r2SCAN run on Zr₅Al₂SiN [I4/mcm] finished: theoretical density = 5.40 g cm⁻³, formation energy ΔEcp relative to the most competing phases = 173 meV per atom, cohesive energy Ec = 5.80 eV per atom, N(EF) = 0.63 per eV per atom
r2SCAN run on Y₃Cu₃O₈ [P2₁] finished: theoretical density = 5.20 g cm⁻³, formation energy ΔEcp relative to the most competing phases = 53 meV per atom, cohesive energy Ec = 5.74 eV per atom
PBEsol run on MoTcN [P4/nmm] finished: theoretical density = 10.09 g cm⁻³, formation energy ΔEcp relative to the most competing phases = 128 meV per atom, N(EF) = 0.68 per eV per atom
r2SCAN run on InAl₂F₇ [Pmc2₁] finished: theoretical density = 4.01 g cm⁻³, formation energy ΔEcp relative to the most competing phases = 11 meV per atom, cohesive energy Ec = 5.02 eV per atom
r2SCAN run on TiSn₃O₈ [Pmm2], spin polarization neglected finished: theoretical density = 6.27 g cm⁻³, cohesive energy Ec = 5.31 eV per atom
r2SCAN run on Ge2N3H [P-3] finished: theoretical density = 3.60 g cm⁻³, cohesive energy Ec = 4.25 eV per atom
r2SCAN run on Na₃BeF₅ [I4/mcm] finished: theoretical density = 2.91 g cm⁻³, formation energy ΔEcp relative to the most competing phases = 26 meV per atom, cohesive energy Ec = 4.43 eV per atom
r2SCAN run on NaC6 [R3m] finished: theoretical density = 2.12 g cm⁻³, formation energy ΔEcp relative to the most competing phases = 42 meV per atom, cohesive energy Ec = 6.64 eV per atom, N(EF) = 0.25 per eV per atom
r2SCAN run on WFe₂B₃ [Cmcm] finished: theoretical density = 10.02 g cm⁻³, cohesive energy Ec = 6.25 eV per atom, N(EF) = 0.326 per eV per atom
vdW-DF-cx run on silicon ditelluride [P-3m1] finished: theoretical density = 5.85 g cm⁻³, formation energy ΔEcp relative to the most competing phases = 44 meV per atom, N(EF) = 0.55 per eV per atom; vs experiment: SiTe2 (CdI2 type, P-3m1): density 4.39 g/cm³ (pycnometry)
r2SCAN run on VBO₄ [I-4] finished: theoretical density = 2.48 g cm⁻³, formation energy ΔEcp relative to the most competing phases = 17 meV per atom, cohesive energy Ec = 6.19 eV per atom
r2SCAN run on Y4Mg3Ag10 [Cmce] finished: theoretical density = 7.14 g cm⁻³, formation energy ΔEcp relative to the most competing phases = -12 meV per atom, cohesive energy Ec = 3.26 eV per atom, N(EF) = 0.53 per eV per atom